At the r2SCAN meta-GGA level, trigonal NbMoCo10 in P312 (at 1.5 GPa) shows a volume of 11.5 Å³ per atom.

At the PET-OMAD-S+D3(BJ) (machine-learned potential) level, orthorhombic ordered AlSb0.875As0.125 in Fmm2 shows a lowest optical phonon at the zone centre (negative if imaginary) of 56.66 cm⁻¹.

According to DFT (PBEsol), gamma-trititanium pentoxide in C2/c has an energy of formation of -3.08 eV per atom. In the lab, Ti3O5 (C2/m) shows a formation enthalpy of -2457.2 kJ/mol, or -3.1834 eV/atom (298 K).

According to PET-MAD-S 1.6 (machine-learned potential), cubic ZrGa6 in Fm-3m has a volume of 18.5 Å³ per atom.

According to DFT (PBEsol), orthorhombic YZnGa in Imm2 (-1% uniaxial strain parallel to [001]) has a lattice constant a of 4.358 Å, a lattice constant b of 7.118 Å, a lattice constant c of 7.424 Å, a density of 6.461 g/cm³, a mean distance to the nearest neighbour of 2.673 Å and a shortest distance from Y to its first shell of neighbours of 2.994 Å.

According to HSE06 hybrid DFT, orthorhombic Fr9SbP2 in Immm has a density of 6.271 g/cm³, a mean distance to the nearest neighbour of 3.860 Å, a lattice constant a of 6.424 Å, a lattice constant b of 9.345 Å, a lattice constant c of 19.33 Å and a mean distance from the P site to its 14 nearest neighbours of 4.231 Å.

According to vdW-DF-cx, orthorhombic ordered Ge0.5Si0.5O2 in Fdd2 (-1.5% uniaxial strain parallel to [001]) has a calculated band gap of 4.08 eV.

According to r2SCAN meta-GGA, tetragonal ordered Ga0.2Al0.8As0.8Sb0.2 in I-4m2 has a calculated smallest direct gap of 1.277 eV.

At the PET-MAD-S 1.6 (machine-learned potential) level, orthorhombic Cu7PtAu in Imm2 ((100) biaxial strain, ε = +0.8%) shows a volume of 12.9 Å³ per atom.

According to HSE06 hybrid DFT, rhombohedral potassium hexafluorobromate (KBrF6) in R-3m has a calculated smallest direct gap of 5.094 eV.

At the DFT (PBEsol) level, rhombohedral ordered In0.75Ga0.25As0.25Sb0.75 in R3m shows a shear modulus (Hill average) of 22.77 GPa, a Young's modulus (Hill average) of 58.81 GPa, an elastic constant C11 of 80.09 GPa, an elastic constant C12 of 32.27 GPa, an elastic constant C13 of 27.24 GPa and an elastic constant C33 of 89.30 GPa.

According to r2SCAN+rVV10, LaW2Si2C in P4/mmm has a calculated band gap of 0.00 eV.

At the PBE0 level, monoclinic ordered Sn0.5Ge0.5Se0.125S0.125Te0.75 in Pm ((001) biaxial strain, ε = +2%) shows a calculated band gap of 1.09 eV.

According to r2SCAN meta-GGA, orthorhombic AgAlZr2O6 in Pmm2 has a volume of 13.4 Å³ per atom.

At the PET-OMat-S (machine-learned potential) level, orthorhombic ordered In0.75Ga0.25As0.5Sb0.5 in Amm2 shows a lowest optical phonon at the zone centre (negative if imaginary) of 33.21 cm⁻¹.

At the DFT-LDA level, hexagonal TiZnGa in P6_3/mmc shows a volume of 14.4 Å³ per atom.

According to r2SCAN meta-GGA, monoclinic Mo2WGa3O12 in C2/m has a density of states within about 0.4 eV of the Fermi level of 0.153 states/eV per atom.

At the DFT (PBEsol) level, tetragonal zinc selenide (ZnSe) in P4_2/mnm shows an elastic constant C33 of 114.0 GPa, an elastic constant C44 of 21.50 GPa, a Poisson's ratio (Hill average) of 0.352, a longitudinal speed of sound in a polycrystal of 4.107 km/s, a transverse speed of sound in a polycrystal of 1.963 km/s and an elastic Debye temperature of 229.1 K. In experiments on ZnSe (F-43m), the longitudinal speed of sound is 4.58 km/s, the transverse speed of sound is 2.46 km/s and the Debye temperature is 271 K (calorimetric, extrapolated to 0 K). In experiments on ZnSe (zinc blende, F-43m), the Poisson's ratio is 0.28.

At the AK13 level, GaAl4P2As3 in R3m (+1.8% shear strain between [11-20] and [0001]) shows a hole mass (harmonic mean over directions) of 0.344 m_e.

According to DFT (PBEsol), rhombohedral Al6GaP4As3 in R3m ((0001) biaxial strain, ε = -1.6%) has a volume of 21.0 Å³ per atom.

According to r2SCAN meta-GGA, rhombohedral Ca4P2HBr in R-3m has a bulk modulus of 33 GPa.

At the AM05 level, tetragonal SnSi4CGe4 in I-4m2 shows a density of states within about 0.2 eV of the Fermi level of 0.161 states/eV per atom.

At the r2SCAN meta-GGA level, tetragonal TiFe2Ga5 in I4/mmm shows a calculated band gap of 0.00 eV.

According to DFT (PBEsol), cubic LuNi6Se8 in Fm-3m has a Poisson's ratio (Hill average) of 0.473, a longitudinal speed of sound in a polycrystal of 3.864 km/s, a transverse speed of sound in a polycrystal of 0.871 km/s and an elastic Debye temperature of 103.9 K.

At the MACE-MPA-0+D3(BJ) (machine-learned potential) level, orthorhombic TiBr2I2 in Cmmm (remark: doubtful: it relaxed to a cell whose proportions differ from the given one's by over 8%) shows a volume of 32.1 Å³ per atom.

According to r2SCAN meta-GGA, rhombohedral IGZO (InGaZnO4) in R3m ((11-20) biaxial strain, ε = +3%) has a strain normal to the (11-20) plane of -2.787 %.

According to r2SCAN meta-GGA, orthorhombic Ca4TeSF4 in Cmmm has a calculated smallest direct gap of 3.191 eV.

According to HSE06+D3(BJ), monoclinic C20H14N2S6 in P2_1/c has a calculated smallest direct gap of 1.693 eV.

At the PET-OMat-S (machine-learned potential) level, tetragonal ordered W1.5Mo1.5Pt in P-4m2 shows a bulk modulus of 261 GPa.

At the HSE06 hybrid DFT level, TaNbN2 in P-3m1 (+1.5% biaxial strain in the (11-20) plane) (remark: doubtful) shows a mean Fermi velocity of 6.510 10⁵ m/s.

At the MS-B86bl level, ZrTiAg8 in C2/m shows a density of states within about 0.2 eV of the Fermi level of 0.482 states/eV per atom.

According to r2SCAN meta-GGA, orthorhombic ordered Sc0.25In0.25Al0.5N in Cmmm (remark: doubtful) has a hole mass (harmonic mean over directions) of 0.517 m_e.